DFT results

MnFe8 (I4/mmm) by DFT (PBEsol) → c13 181.4 GPa, c33 324.9 GPa, c44 148.1 GPa, highest spin moment of any atom 2.114 Bohr magnetons, Poisson's ratio from the Hill-averaged bulk and shear moduli 0.293, polycrystalline longitudinal sound velocity 6.635 km/s
HfCoPt2 (P4/mmm) by DFT (PBEsol) → c13 178.8 GPa, c33 388.5 GPa, c44 149.4 GPa, highest spin moment of any atom 0.824 Bohr magnetons, Poisson's ratio from the Hill-averaged bulk and shear moduli 0.274
NbMnAs (P-62m) by DFT (PBEsol) (remark: not the ground state) → c13 176.7 GPa, c33 293.9 GPa, c44 127.0 GPa, highest spin moment of any atom 1.408 Bohr magnetons, Poisson's ratio from the Hill-averaged bulk and shear moduli 0.310, polycrystalline longitudinal sound velocity 6.152 km/s
BaLaTe2 (R-3m) by DFT (PBEsol) → c13 37.31 GPa, c33 64.14 GPa, c44 39.77 GPa, Poisson's ratio from the Hill-averaged bulk and shear moduli 0.280, polycrystalline longitudinal sound velocity 3.548 km/s, transverse wave speed c_T in a polycrystalline solid 1.960 km/s
Ga2AlAs3 (P31m) by DFT (PBEsol) → c13 31.80 GPa, c33 151.8 GPa, c44 33.15 GPa, Poisson's ratio from the Hill-averaged bulk and shear moduli 0.257, Vickers hardness H_V from an empirical formula 6.175 GPa, polycrystalline longitudinal sound velocity 5.118 km/s
ScTiAg4 (P4/mmm) by DFT (PBEsol) → c13 85.08 GPa, c33 198.8 GPa, c44 64.59 GPa, highest spin moment of any atom 0.462 Bohr magnetons, Poisson's ratio from the Hill-averaged bulk and shear moduli 0.365
CrPt2Al (P4/mmm) by hybrid DFT (HSE06) → c13 156.2 GPa, c33 269.7 GPa, c44 93.38 GPa, highest spin moment of any atom 3.730 Bohr magnetons, Poisson's ratio from the Hill-averaged bulk and shear moduli 0.315
TaFeGe (P63mc) by DFT (PBEsol) → c13 134.9 GPa, c33 255.7 GPa, c44 86.22 GPa, highest spin moment of any atom 0.835 Bohr magnetons, Poisson's ratio from the Hill-averaged bulk and shear moduli 0.309, polycrystalline longitudinal sound velocity 5.112 km/s
LaScPd2 (P4/mmm) by DFT (PBEsol) → c13 81.36 GPa, c33 147.5 GPa, c44 19.36 GPa, Poisson's ratio from the Hill-averaged bulk and shear moduli 0.384, polycrystalline longitudinal sound velocity 3.955 km/s, transverse wave speed c_T in a polycrystalline solid 1.717 km/s
rubidium aluminate (RbAlO2) (I-42d) by DFT (PBEsol) → c13 56.38 GPa, c33 86.52 GPa, c44 25.75 GPa, Poisson's ratio from the Hill-averaged bulk and shear moduli 0.317, polycrystalline longitudinal sound velocity 5.382 km/s, transverse wave speed c_T in a polycrystalline solid 2.784 km/s
In7P6As (R3m) by DFT (PBEsol) → c13 37.10 GPa, c33 121.2 GPa, c44 27.45 GPa, Poisson's ratio from the Hill-averaged bulk and shear moduli 0.292, Vickers hardness H_V from an empirical formula 4.741 GPa
Cs4BeP2 (R-3m) by DFT (PBEsol) → c13 6.18 GPa, c33 35.89 GPa, c44 5.35 GPa, Poisson's ratio from the Hill-averaged bulk and shear moduli 0.296, polycrystalline longitudinal sound velocity 2.613 km/s, transverse wave speed c_T in a polycrystalline solid 1.406 km/s
CaCo4As2 (P42/mnm) by DFT (PBEsol) → c13 119.8 GPa, c33 304.6 GPa, c44 96.98 GPa, highest spin moment of any atom 0.294 Bohr magnetons, Poisson's ratio from the Hill-averaged bulk and shear moduli 0.276, polycrystalline longitudinal sound velocity 6.087 km/s
NaLuPo2 (R-3m) by DFT (PBEsol) → c13 17.95 GPa, c33 40.88 GPa, c44 18.24 GPa, Poisson's ratio from the Hill-averaged bulk and shear moduli 0.245, polycrystalline longitudinal sound velocity 2.599 km/s, transverse wave speed c_T in a polycrystalline solid 1.511 km/s
Co5Pt4 (I4/mmm) by DFT (PBEsol) → c13 195.0 GPa, c33 341.9 GPa, c44 159.4 GPa, highest spin moment of any atom 1.850 Bohr magnetons, Poisson's ratio from the Hill-averaged bulk and shear moduli 0.302, polycrystalline longitudinal sound velocity 5.044 km/s
BaGe7P12 (R-3) by DFT (PBEsol) → c13 18.67 GPa, c33 86.40 GPa, c44 28.59 GPa, Poisson's ratio from the Hill-averaged bulk and shear moduli 0.198
Mg3Zn3S4Se2 (P3m1) by DFT (PBEsol) → c13 41.43 GPa, c33 109.3 GPa, c44 15.68 GPa, Poisson's ratio from the Hill-averaged bulk and shear moduli 0.348
MnFe6Ga (P-6m2) by DFT (PBEsol) (remark: doubtful) → c13 94.41 GPa, c33 407.4 GPa, c44 97.49 GPa, highest spin moment of any atom 2.516 Bohr magnetons, Poisson's ratio from the Hill-averaged bulk and shear moduli 0.256, polycrystalline longitudinal sound velocity 6.085 km/s
WRh2Cu (I4/mmm) by DFT (PBEsol) → c13 242.8 GPa, c33 414.0 GPa, c44 149.5 GPa, Poisson's ratio from the Hill-averaged bulk and shear moduli 0.320, polycrystalline longitudinal sound velocity 5.634 km/s, transverse wave speed c_T in a polycrystalline solid 2.902 km/s
CoNi4 (I4/m) by DFT (PBEsol) → c13 186.1 GPa, c33 326.5 GPa, c44 161.9 GPa, highest spin moment of any atom 1.741 Bohr magnetons, Poisson's ratio from the Hill-averaged bulk and shear moduli 0.288, polycrystalline longitudinal sound velocity 6.418 km/s
Zr2AuAg (P4/mmm) by DFT (PBEsol) → c13 122.7 GPa, c33 183.7 GPa, c44 75.10 GPa, Poisson's ratio from the Hill-averaged bulk and shear moduli 0.369, polycrystalline longitudinal sound velocity 4.042 km/s, transverse wave speed c_T in a polycrystalline solid 1.844 km/s
YZr2Zn (P4mm) by DFT (PBEsol) → c13 67.63 GPa, c33 99.77 GPa, c44 48.73 GPa, Poisson's ratio from the Hill-averaged bulk and shear moduli 0.309, polycrystalline longitudinal sound velocity 4.418 km/s, transverse wave speed c_T in a polycrystalline solid 2.324 km/s
ScRhCu2 (I4/mmm) by DFT (PBEsol) → c13 115.3 GPa, c33 208.7 GPa, c44 88.16 GPa, Poisson's ratio from the Hill-averaged bulk and shear moduli 0.313, polycrystalline longitudinal sound velocity 5.372 km/s, transverse wave speed c_T in a polycrystalline solid 2.805 km/s
ordered Ge1.5Si1.5N4 (P3) by DFT (PBEsol) → c13 118.0 GPa, c33 381.9 GPa, c44 103.0 GPa, Poisson's ratio from the Hill-averaged bulk and shear moduli 0.270, Vickers hardness H_V from an empirical formula 16.51 GPa
Pb2GeBr6 (P-31m) by rVV10 → c13 12.84 GPa, c33 22.91 GPa, c44 7.21 GPa, Poisson's ratio from the Hill-averaged bulk and shear moduli 0.315
Zr2ZnIn (P4/mmm) by DFT (PBEsol) → c13 87.76 GPa, c33 148.8 GPa, c44 77.05 GPa, Poisson's ratio from the Hill-averaged bulk and shear moduli 0.312, polycrystalline longitudinal sound velocity 4.669 km/s, transverse wave speed c_T in a polycrystalline solid 2.440 km/s
Be4CdTe5 (I-4m2) by DFT (PBEsol) → c13 40.74 GPa, c33 91.73 GPa, c44 37.62 GPa, Poisson's ratio from the Hill-averaged bulk and shear moduli 0.263, polycrystalline longitudinal sound velocity 4.255 km/s, transverse wave speed c_T in a polycrystalline solid 2.415 km/s
Cr3TeSe8 (P-3m1) by rev-vdW-DF2 → c13 28.45 GPa, c33 52.25 GPa, c44 13.35 GPa, highest spin moment of any atom 2.593 Bohr magnetons, Poisson's ratio from the Hill-averaged bulk and shear moduli 0.308
HfTaNb (I4mm) by DFT (PBEsol) → c13 115.9 GPa, c33 221.2 GPa, c44 38.57 GPa, Poisson's ratio from the Hill-averaged bulk and shear moduli 0.354, polycrystalline longitudinal sound velocity 4.022 km/s, transverse wave speed c_T in a polycrystalline solid 1.912 km/s
MnGaGe (P4/nmm) by DFT (PBEsol) → c13 77.93 GPa, c33 257.1 GPa, c44 82.44 GPa, highest spin moment of any atom 1.724 Bohr magnetons, Poisson's ratio from the Hill-averaged bulk and shear moduli 0.296, polycrystalline longitudinal sound velocity 5.303 km/s [experimental value: ordered moment 1.66 μB (Cu2Sb type, for Mn, M(I) site)]
MgNiO3 (R-3) by DFT (PBEsol) → c13 113.2 GPa, c33 258.5 GPa, c44 92.40 GPa, Poisson's ratio from the Hill-averaged bulk and shear moduli 0.284, polycrystalline longitudinal sound velocity 7.997 km/s, transverse wave speed c_T in a polycrystalline solid 4.395 km/s
Ru2PtAg (R3m) by DFT (PBEsol) → c13 123.7 GPa, c33 384.5 GPa, c44 61.80 GPa, Poisson's ratio from the Hill-averaged bulk and shear moduli 0.310, polycrystalline longitudinal sound velocity 5.148 km/s, transverse wave speed c_T in a polycrystalline solid 2.702 km/s